{"compound": "In-doped a-Pt0.50Si0.50/Si contact (sample 1, dopant on Si site 4 in plane 4, with 4 Si neighbors)", "method": "r2SCAN (VASP, relaxed, k points: 4, spin orbit: False)", "ΔE_seg (bulk reference) [eV]": -0.248, "n-SBH change [eV]": -0.140, "ΔV (doped − undoped) [Å3]": 9.36}
{"compound": "Σ11(113) GB in copper with a monovacancy at the compressed site in a 2-fold simulation cell", "method": "r2SCAN (our DFT code, relaxing)", "mean segregation energy ΔE_seg per point defect [eV]": -0.0239, "EGB [J/m2]": 1.23, "excess volume per unit grain boundary area [angstrom]": 0.564}
{"compound": "a (11-22) grain boundary in Ru with S in hole 1", "method": "r2SCAN (our DFT code, on a learned potential's structure)", "specific resistance [fΩ m²]": 0.636}
{"compound": "Co Σ9(221) GB with interstitial S at site 1", "method": "r2SCAN", "mean segregation energy ΔE_seg per point defect [eV]": -0.724, "EGB [J/m2]": 0.653, "excess volume per unit grain boundary area [angstrom]": 0.678}
{"compound": "Al-doped a-Ti0.33(Si,Ge)0.67/Si0.5Ge0.5 contact (sample 4, dopant on Ge site 4 of the film, next to 2 Ti, 3 Ge and 1 Si)", "method": "a tunnelling model on HSE06 + spin-orbit coupling", "decimal logarithm of the specific contact resistivity in ohm cm²": -8.67}
{"compound": "P substituting for Si in atomic layer 1 (site 3, coordinated by 1 Ti, 1 Ge and 2 Si) in sample 1 of an amorphous Ti0.50(Si,Ge)0.50 contact on Si0.5Ge0.5", "method": "r2SCAN (VASP, relaxed)", "ΔE_seg (bulk reference) [eV]": -0.943, "n-SBH change [eV]": -0.295, "ΔV (doped − undoped) [Å3]": -0.751}
{"compound": "phosphorus moving along Si³⁺–O–Si³⁺ bridge no. 21 (bond angle 139°) at the interface between (110) silicon and SiO2 (model E, charge state q = +1)", "method": "HSE06 (CP2K, on a learned potential's structure)", "formation energy ΔEf w.r.t. the atom in c-Si and a host carrying the same net charge [eV]": 3.81, "hop reaction energy (EFS − EIS) [eV]": -0.869}
{"compound": "O adsorbed on monolayer Ni on Cu/Fe(110) under -4.9% strain", "method": "r2SCAN (our DFT code)", "adsorption energy E_ads of O at 1/4 monolayer [eV]": -2.80, "differential Ead of O (θ from 1/4 to 1/2 ML) [eV]": -1.33, "differential O adsorption energy from 1/2 to 1 ML [eV]": 0.191, "O–surface stretching frequency at 1/4 ML [1/cm]": 431}
{"compound": "S substituting for Si in atomic layer 1 (site 2, coordinated by 1 Ti, 1 Ge and 3 Si) in sample 19 of an amorphous Ti0.50(Si,Ge)0.50 contact on Si0.5Ge0.5", "method": "PET-MAD (a learned potential, unrelaxed)", "ΔE_seg (bulk reference) [eV]": -0.636}
{"compound": "GeH2 + H3Ge–OH insertion reaction", "method": "OrbMol (a learned potential, on PBE0 structures)", "E(separated reactants) − E(complex) [kJ/mol]": 68.15, "insertion barrier ΔE‡ [kJ/mol]": -18.89, "E(products) − E(reactants) [kJ/mol]": -174.89}
{"compound": "atomic oxygen on a -4.5% strained Al(111) surface", "method": "PET-MAD (a learned potential)", "adsorption energy E_ads of O at 1/4 monolayer [eV]": -5.35, "differential Ead of O (θ from 1/4 to 1/2 ML) [eV]": -5.36, "differential O adsorption energy from 1/2 to 1 ML [eV]": -5.56, "O–surface stretching frequency at 1/4 ML [1/cm]": 443}
{"compound": "palladium (111) surface with adsorbed O atoms", "method": "PET-MAD (a learned potential)", "adsorption energy E_ads of O at 1/4 monolayer [eV]": -2.25, "differential Ead of O (θ from 1/4 to 1/2 ML) [eV]": -1.57, "differential O adsorption energy from 1/2 to 1 ML [eV]": -0.17, "O–surface stretching frequency at 1/4 ML [1/cm]": 466}
{"compound": "gallium dopant replacing silicon at film site 14, next to 6 Ti and 2 Si atoms, in sample 4 of an amorphous Ti0.33Si0.67 contact to silicon", "method": "PET-MAD (a learned potential, unrelaxed)", "ΔE_seg (bulk reference) [eV]": -0.0275}
{"compound": "a Σ7(123) grain boundary in Cu with S in hole 1", "method": "PET-MAD (a learned potential)", "mean segregation energy ΔE_seg per point defect [eV]": -0.662, "EGB [J/m2]": 0.481, "excess volume per unit grain boundary area [angstrom]": 0.863}
{"compound": "insertion channel of the SiHF + H3Si-F reaction", "method": "OrbMol (a learned potential, on PBE0 structures)", "E(separated reactants) − E(complex) [kJ/mol]": 23.83, "insertion barrier ΔE‡ [kJ/mol]": 20.44, "E(products) − E(reactants) [kJ/mol]": -192.91}
{"compound": "a (10-11) grain boundary in Ru with O in hole 3", "method": "LDA (SIESTA, on a learned potential's structure, single-ζ)", "specific resistance [fΩ m²]": 0.5794}